First-principles data

Crystal; Symmetry; Method; Result
CaPdGa6; P4/mmm; r2SCAN; "Ca-3d N(E_F) per eV per Ca atom 0.22; Pd-4d N(E_F) per eV per Pd atom 0.11; Ga-4s N(E_F) per eV per Ga atom 0.055; Ga-4p N(E_F) per eV per Ga atom 0.23"
orthorhombic HfZr2Rh; Cmcm, no. 63; r2SCAN; "magnitude of the Zr quadrupole coupling constant 20.3 MHz; max. NQR freq. (Zr) 5.47 MHz; EFG V_zz (Rh) 11.6 ×10²¹ V/m²; (V_xx − V_yy)/V_zz at the Rh site 0.26"
TiCuSi; Pnma; r2SCAN; "magnitude of the Cu quadrupole coupling constant 5.50 MHz; max. NQR freq. (Cu) 3.14 MHz; EFG V_zz (Si) 2.48 ×10²¹ V/m²; (V_xx − V_yy)/V_zz at the Si site 0.10"
orthorhombic Mg13In3; Amm2, no. 38; r2SCAN; N(E_F) 0.34 per eV per atom